First-principles data

Q: What does rev-vdW-DF2//r2SCAN+rVV10 give for the reaction SiH3* → SiH2* + H* (further dissociation; following SiH3(NiPr2) → SiH3* + NiPr2*; the grafted Si is bonded to one O of the surface) on clean (0001) surface of the α polymorph of Al$_{2}$O$_{3}$ (1.37 nm² cell) (remark: not checked against measurements)?
A: The energy change of the reaction is -0.48 eV and the reaction energy to the product at the most stable site found is -0.92 eV.

Task: estimate the binary-encounter-Bethe (BEB) theory on Hartree-Fock orbitals with an ωB97M-V threshold result for gaseous BaF2 (name: barium difluoride) (remark: this method missed its lab check; too low, as an outer core shell is left out).
Answer: peak total electron-impact ionisation cross-section 5.92 Å²

Task: estimate the HSE06 ΔSCF on r2SCAN+rVV10 geometries result for an N atom (in C2H6NSb; bonded to 2 C and Sb) of the adsorbed product of the step O-Sb(NMe2)2* + H → O-Sb(NMe2)* + HNMe2 (earlier: Sb(NMe2)3 binds at O-H and loses NMe2 as HNMe2) on (101) surface of α-cristobalite SiO$_{2}$ with a single-silanol density of 4.9 nm⁻² (coverage 0.61 per nm²) (remark: its lab check passed, but had no case like this; the product may have lower forms; less sure, as electrons probably drifted into a level that the hole pulls down).
Answer: N 1s binding energy (referenced to the vacuum level of the adsorbate-free surface, calibrated to one measured line) 403.68 eV

Task: estimate the ωB97X-D3(BJ) result for the gas-phase reaction Ru(cyclo[CHCHCHCHN])(EtCp) + SiH(OSiH3)3 → RuH(cyclo[CHCHCHCHN]) + Si(OSiH3)3(cyclo[C(CH2CH3)CHCHCHCH]) (second reactant: a molecular model of a hydride; surface modeled: silica).
Answer: S(TS) − ΣS(isolated starting reactants) at 298 K and 1 bar for step 1 of 2 on the singlet path -210.4 J/(mol K) and ΔZPE‡ relative to separated reactants (singlet path, step 1 of 2) 3.5 kJ mol⁻¹

Task: estimate the DFT-PBEsol result for rs-SrO (16-f.u. supercell, 1 Sr replaced with Ba) (stress-free) (remark: not checked against measurements).
Answer: formation energy with respect to 0.937 rocksalt SrO + 0.063 rocksalt BaO 13.4 meV per formula unit

Task: estimate the RPBE result for Re_4 cluster on the clean TaC(100) surface (unreacted with the surface) (remark: the same calculation in r2SCAN+rVV10 missed its lab check).
Answer: E$_{upright}$/heaped − E$_{flat}$ 2.96 eV

Q: What does r2SCAN+rVV10 with HSE06 band edges give for interstitial Ti in As2Se3 (space group C2/m) (in the growth that favours it most, with chemical potentials relative to the elements of -3.52 eV for Ti) (remark: a lower state may be missing; not converged with the cell's size; not checked against measurements)?
A: The formation energy in the +1 charge state with the Fermi level at the valence band maximum is 1.75 eV and the formation energy in the 0 charge state with the Fermi level at the valence band maximum is 2.65 eV.

Task: estimate the r2SCAN+rVV10 on rev-vdW-DF2 geometries result for an ordered monolayer of the sulfonic acid C6H6O3S (R-SO3H → RSO3* + ½ H2, R = phenyl) on pristine (0001) facet of Co (remark: this kind of calculation missed its lab check).
Answer: grafting density giving the lowest per-molecule energy (of 3.17, 3.81 and 4.76) 4.76 molecules/nm²

Q: What does r2SCAN+rVV10 give for the reaction Si-O + H2S → Si-SH + H-O of one molecule with one Si-O bond in organosilicate glass (SiCOH) with one methyl group to each Si (modelled as Si22C22O33H66) (mean over 3 typical bonds) (remark: barely checked against measurements; the glass is a bond-switching model; probably about 0.2 eV too low, to judge by coupled cluster on molecules; at some sites a higher saddle may lie on the way)?
A: The energy of the activated complex relative to the free gas and the bare glass is 1.73 eV and the barrier height from the molecule's lowest-energy configuration adjacent to the bond is 2.02 eV.

Task: estimate the ωB97X-D3(BJ) result for the gas-phase adduct of VCl$_{4}$ with H$_{2}$O$_{2}$ preceding protonolysis to V(OOH)Cl$_{3}$ and HCl (doublet).
Answer: S − ΣS(free reactants) at 298 K, 1 bar -147.1 J/(mol K), sum of Hirshfeld charges on the atoms of the first reactant -0.13 e and net unpaired spin population on the atoms from the first reactant 0.99

Task: estimate the r2SCAN+rVV10//rev-vdW-DF2 result for the reaction Si$_{3}$H$_{8}$* → SiH$_{3}$SiH$_{2}$SiH$_{2}$* + H* on Ni-terminated δ-Ni$_{2}$Si(100) (axes b < a < c) precovered with 5.7 CO per nm² (1.05 nm² cell) (remark: not checked against measurements; the layer rearranges into a higher form than its reference, and a lower one may exist; it may split as it lands).
Answer: energy change of the surface reaction, each species adsorbed on its own -0.46 eV

Q: What does r2SCAN-D4/SMD//B3LYP-D4 give for the reaction of OH⁻ with Si(OH)$_{3}$-CF$_{3}$ in water that breaks the Si-C bond (cluster model of an as-made or post-plasma low-k film) (3 further explicit waters, etchant at 1 mol/L, associative path) (remark: this method missed its lab check)?
A: The complexation free energy at 25 °C (reactant complex minus separated reactants) is -38.4 kJ mol⁻¹, the ΔG‡(TS1) vs. separated reactants (Si–O formation + H transfer, 25 °C) is 9.5 kJ mol⁻¹, the relative Gibbs energy of the intermediate adduct (25 °C, separated reactants taken as zero) is -36.8 kJ mol⁻¹, the G(TS2) − ΣG(isolated reactants) for Si–C bond breaking with H transfer at 25 °C is 7.0 kJ mol⁻¹ and the Gibbs energy ΔG of the post-reactive complex relative to the reactants at infinite separation (25 °C) is -129.3 kJ mol⁻¹.

Task: estimate the PBEsol + Landauer transport result for Ag solute at a symmetric Σ11 (332)/[1$\bar{1}$0] tilt boundary in BCC Mo (substituting for Mo, 1.07 solute atoms per nm²) (remark: the same calculation in r2SCAN missed its lab check on pure metals' clean boundaries; may not be converged).
Answer: solute-induced increase in specific grain boundary resistance -0.057 fΩ m², Sharvin-corrected specific resistance 0.829 fΩ m², average probability of electron reflection 50.8 % and Landauer conductance per unit area 0.6134 ×10¹⁵ S/m²

Q: What does hybrid DFT (HSE06) give for the point defect $\mathrm{Ag_{i}}$ in wurtzite GaN (charge +2, spin 1/2, about Cs symmetry, nucleus: Ga with 4 N at 1.88 to 2.03 Å and 1 Ag at 2.53 Å, 4.24 Å from the atom with the most spin, mean of 2 alike)?
A: The ⁶⁹Ga nuclear quadrupole coupling eQV_zz/h is -31.4 MHz, the quadrupolar asymmetry parameter η$_{Q}$ is 0.42, the Voronoi atomic spin population ρ is 0.000 electrons and the d-projected spin magnetization within the atom's PAW sphere is 0.001 electrons.

Task: estimate the DFT-PBEsol result for antipolar orthorhombic (Pbca) ZrO2 with Ga on 12.5% of the cation sites and compensating vacancies on 3.12% of the O sites (clamped to the polar phase's (111) plane at +2% biaxial strain, in its own lowest orientation, one quasi-random Zr28Ga4O62 cell) (remark: not checked against measurements).
Answer: shortest edge length of the pseudo-cubic unit cell 5.054 Å, b$_{pc}$ (a$_{pc}$ ≤ b$_{pc}$ ≤ c$_{pc}$) 5.112 Å and longest cell edge in the pseudocubic setting 5.250 Å

Q: What does optB88-vdW//rev-vdW-DF2 give for the reaction cyclo[C(CH3)CH2CH2CHCH]* → MeCpH* + H* on Al-terminated D023-ZrAl3(110) (MeCpH: 1-methylcyclopentadiene) (remark: not checked against measurements)?
A: The energy change of the surface reaction, each species adsorbed on its own is 0.30 eV.

Q: What does DFT (r2SCAN) give for ZnS (space group P63mc) (wurtzite structure, in tension along [10-10], other stresses relaxed)?
A: The effective elastic modulus of the slowest sound wave at tensile strain ε = 15% is 11.8 GPa.

Task: estimate the HISS result for the point defect $\mathrm{V_{Ti}}$ in anatase (O$_{2}$Ti) (net spin 0 μB at charge -2 and 1 μB at charge -3, in a metastable form at charge -2) (remark: one charge is never the lowest (negative U); this method missed its lab check).
Answer: E(−2/−3) - E$_{VBM}$ 2.03 eV and E$_{CBM}$ - E(−2/−3) 2.44 eV

Q: What does HSE06 at r2SCAN's lattice give for Al on Zr's site next to Si on Zr's site in monoclinic ZrO2 (space group P21/c) (charge -1, C1 symmetry, local vibrational mode: the 3rd highest of 3) (remark: its lab check passed, but had no case like this; may lie within the host's longitudinal optical band)?
A: The ω$_{harm}$ (72-site cell, 1 k-point) is 869 1/cm.

Task: estimate the DFT (r2SCAN) result for Si on Hf's site near the interface of monoclinic HfO2(001) on amorphous SiO2 (5.8 Å into the monoclinic HfO2 from interface 1, at a site bonded to 7 O) (remark: one site in one model; shallow levels aren't counted; includes a wider rearrangement of the stack).
Answer: preferred charge state with E$_{F}$ at the top of the valence band of monoclinic HfO$_{2}$ 2 e and lowest-formation-energy charge state for E$_{F}$ at the conduction band edge of m-HfO$_{2}$ -2 e

Task: estimate the HSE06 on r2SCAN geometries result for an O atom (bonded to 1 In, 2 Ga and 1 Zn; 3.01 Å from the defect) at an O vacancy holding one H (charge +1; as H on metal; the missing O was bonded to 1 In and 2 Ga; nearest metals Ga at 1.9 Å, In at 2.1 Å, Ga at 2.4 Å, Zn at 2.8 Å and In at 3.6 Å) in In-Ga-Zn oxide (amorphous, 1:2:1 metal atomic ratio) (remark: such values missed their lab check; a learned potential made the glass).
Answer: ¹⁷O quadrupolar coupling constant C_Q -2.03 MHz

Q: What does DFT-PBEsol give for B1-phase AlN with Sr occupying 8.33% and Ti occupying 8.33% of cation sites (stress-free, one quasi-random Al40Sr4Ti4N48 cell) (remark: not checked against measurements)?
A: The lattice parameter a is 4.191 Å.

Q: What does rev-vdW-DF2 give for an ordered monolayer of the carboxylic acid C3H6O2 (R-COOH → RCOO* + H*, R = ethyl, H* on a surface anion) on wurtzite ZnO, clean (10$\bar{1}$0) surface (3.98 molecules per nm², 2 per cell) (remark: this kind of calculation missed its lab check)?
A: The height of the monolayer's topmost atom above that of the uncoated surface, excluding hydrogen atoms is 4.3 Å.

Q: What does DD-PBE0 on HSE06 geometries give for a nearest-neighbor $\mathrm{O_{N}}$–$\mathrm{Si_{B}}$ pair in h-BN (at the measured lattice, charge +1, spin 1/2, about Cs symmetry, nucleus: N with 2 B at 1.43 to 1.44 Å and 1 Si at 1.68 Å, 1.68 Å from the atom with the most spin, mean of 2 alike)?
A: The isotropic ¹⁴N hfcc is 18.3 MHz, the dipolar hyperfine coupling T of ¹⁴N (A∥ = A$_{iso}$ + 2T) is 3.79 MHz, the ¹⁴N NQCC is -1.31 MHz and the Voronoi atomic spin population ρ is 0.065 electrons.